{"formula": "Cr9CoB6", "sg": "I4/m", "xc": "DFT-r2SCAN", "bulk modulus B_0 [GPa]": 206}
{"formula": "K5CuSb2", "sg": "R-3m", "xc": "DFT-HSE06", "computed band-gap energy [eV]": 1.41}
{"formula": "Mg2Ge3O8", "sg": "C2/m", "xc": "DFT-HSE06", "computed minimum direct band gap [eV]": 5.55}
{"formula": "MgAg15", "sg": "P4/mmm", "case": "no spin", "xc": "DFT-r2SCAN", "volumetric mass density [g/cm3]": 9.83, "crystal binding energy relative to isolated atoms [eV/atom]": 2.83, "DOS at E_F [per eV per atom]": 0.262}